[rev-vdW-DF2] reaction Rh(CO)2* → Rh(CO)* + CO* on the Al/Rh termination of RhAl(110) precovered by Al(CH3) at 5.9 per nm², cell cross-section 1.01 nm^2 (remark: this method missed its lab check on clean surfaces' barriers; the layer rearranges into a higher form than its reference, and a lower one may exist; the saddle has no imaginary mode on a rigid slab): reverse activation energy relative to the separately adsorbed products = 1.18 eV
[PBEsol ΔSCF on r²SCAN+rVV10 geometries] bare monoclinic-phase HfO2 (001) substrate, O atom (bonded to Ru) of intact adsorbed RuO4, coverage = 0.95/nm2 (remark: not checked against measurements; the surface is metastable, as it has a lower form; a bond of the surface opens; less sure, as electrons probably drifted into a level that the hole pulls down): ΔBE(O 1s) vs. O bonded to Ru in RuO4(g) = -1.61 eV
[HSE] extra H₂O molecule, whole or dissociated into two OH groups, in amorphous Ga-Zn oxide (Ga:Zn = 5:1), at a site beside a void where it rests at charge 0 as a whole molecule, with O bonded to Ga at 1.96 Å (remark: a learned potential made the glass; not checked against measurements, and a related check on crystals missed; one site in one model): energy of two hydroxyls relative to the intact molecule = 0.20 eV
[ωB97M-V//ωB97X-D3(BJ)] the gas-phase ligand exchange Ta(CH3)3Cl2 + GeH4 → TaH(CH3)2Cl2 + GeH3CH3: ratio of the Eckart tunneling-corrected to the uncorrected rate constant for the highest TS at 100 °C = 1.1, ratio of the Eckart tunneling-corrected to the uncorrected rate constant for the highest TS at 200 °C = 1, ratio of the Eckart tunneling-corrected to the uncorrected rate constant for the highest TS at 300 °C = 1, ratio of the Eckart tunneling-corrected to the uncorrected rate constant for the highest TS at 400 °C = 1
[HSE] interstitial H near the interface of nitrided SiO2 on Si0.75Ge0.25(110) strained to Si, host a-SiO2, depth from interface 2: 5.1 Å, bonded neighbors: 1 O at q = +1, 1 Si at q = -1 (remark: one site in one model; this method missed its lab check): isotropic hyperfine coupling constant A_iso of the 1H nucleus with the most spin density, charge state 0 = 1455.8 MHz
[GGA-PBEsol] amorphous InGaZnO4 with a surface OH density of 6.9 nm⁻², band of the rock of CH2 bonded to C and Zn (mixed with the rock of CH3 bonded to C; one mode per cell) at the reacting site after the step O-H* + ZnEt2 → O-ZnEt* + C2H6, supercell cross-section 1.2 nm² (remark: not checked against measurements; one small patch, and a learned potential made the glass; the product may have lower forms; rough, from few k-points): IR intensity per cell summed over both in-plane directions = 29 km/mol
[LC-ωPBE-D3(BJ)/SMD//B3LYP-D4] aqueous-phase reaction of H2O with Ge(GeH3)(OH)2-GeH3 (Ge cluster model) that breaks the Ge-Ge bond, in neat water with 6 additional explicit waters, direct route without adduct formation (remark: this method missed its lab check; ωB97M-V's barriers for Ge and SiGe are far above those from measured etch rates): Gibbs free energy of activation ΔG‡ at 25 °C for the greatest climb from the reactants or any previously reached minimum = 141.8 kJ/mol, log10 of the Eyring rate constant per bond (s⁻¹) in pure water at 25 °C = -12.0
[RPBE] LuCu2 [Imma] (remark: not checked against measurements): λ_e-ph = 0.334, λ_tr (∥ a) = 0.362, λ_tr along the b axis = 0.312, λ_tr,c = 0.338, ω_log = 9.64 meV